DFT results

| Compound | Theory | Remark | Result |
|---|---|---|---|
| film of cubic CaSe(100) on tetragonal LaOBr(001) | r²SCAN+rVV10 | - | work of separation 0.528 J m⁻²; minimum distance across the interface d_min 2.94 angstrom; dipole-induced potential shift at the interface -0.353 eV |
| film of orthorhombic Y3GaO6(110) on rhombohedral CdCN2(01-12) | r²SCAN+rVV10 | - | work of separation 1.12 J m⁻²; minimum distance across the interface d_min 2.31 angstrom; dipole-induced potential shift at the interface -0.710 eV |
| film of cubic TaC(100) on fcc Pt(100) | r²SCAN+rVV10 | - | work of separation 3.57 J m⁻²; minimum distance across the interface d_min 2.18 angstrom; interfacial contact potential -2.18 eV |
| film of rhombohedral GaF3(10-14) on cubic SiGe(110) | r²SCAN+rVV10 | - | work of separation 1.39 J m⁻²; minimum distance across the interface d_min 1.66 angstrom; dipole-induced potential shift at the interface 1.44 eV |
| F-43m GaAs(100) on Cmcm AgCuS(110), fit 3 | r²SCAN+rVV10 | - | work of separation 0.956 J m⁻²; minimum distance across the interface d_min 2.36 angstrom; dipole-induced potential shift at the interface 0.266 eV |
| film of tetragonal SrWO4(001) on chalcopyrite CaGeN2(001) | r²SCAN+rVV10 | - | work of separation 1.27 J m⁻²; minimum distance across the interface d_min 2.37 angstrom; dipole-induced potential shift at the interface -0.0368 eV |
| Fm-3m CaSe(100) on R-3m RbHoSe2(10-11), fit 2 | r²SCAN+rVV10 | - | work of separation 0.312 J m⁻²; minimum distance across the interface d_min 3.04 angstrom; dipole-induced potential shift at the interface 1.05 eV |
| film of cubic NaBr(110) on orthorhombic TlI(010), coincidence cell 3 | r²SCAN+rVV10 | - | work of separation 0.279 J m⁻²; minimum distance across the interface d_min 3.15 angstrom; dipole-induced potential shift at the interface -0.00688 eV |
| film of cubic Si(111) on cubic SiC2N4(110), coincidence cell 2 | r²SCAN+rVV10 | - | work of separation 0.816 J m⁻²; minimum distance across the interface d_min 1.76 angstrom; dipole-induced potential shift at the interface -1.01 eV |
| film of orthorhombic Zr3AlN(010) on 4H SiC(10-10) | r²SCAN+rVV10 | this method failed a lab check: work of separation | work of separation 4.05 J m⁻² |
| film of β′-TaRu(111) on hexagonal AlN(10-10), coincidence cell 2 | r²SCAN+rVV10 | this method failed a lab check: work of separation | work of separation 2.86 J m⁻² |
| P63/mmc Hf(0001) on P63mc AlN(0001)A, fit 3 | r²SCAN+rVV10 | this method failed a lab check: work of separation | work of separation 4.66 J m⁻² |
| Fm-3m Co2MnSi(110) on Fd-3m Mg2GeO4(110) | r²SCAN+rVV10 | this method failed a lab check: work of separation | work of separation 1.80 J m⁻² |
| film of hexagonal CdSe(10-10) on trigonal Ge2Sb2Te5(0001) | r²SCAN+rVV10 | - | work of separation 0.316 J m⁻²; minimum distance across the interface d_min 3.20 angstrom; dipole-induced potential shift at the interface 0.628 eV |
| film of monoclinic InTaO4(010) on monoclinic Ta2O5(111) | r²SCAN+rVV10 | - | work of separation 1.12 J m⁻²; minimum distance across the interface d_min 2.09 angstrom; dipole-induced potential shift at the interface -0.234 eV |
| film of cubic NaBr(100) on perovskite KMgH3(110) | r²SCAN+rVV10 | - | work of separation 0.440 J m⁻²; minimum distance across the interface d_min 2.09 angstrom; dipole-induced potential shift at the interface -0.821 eV |